Calculated properties

crystal, space group, method, lowest optical phonon at the zone centre (negative if imaginary) [cm⁻¹]
Sn₆STe₅, P-3m1, r²SCAN, -66.66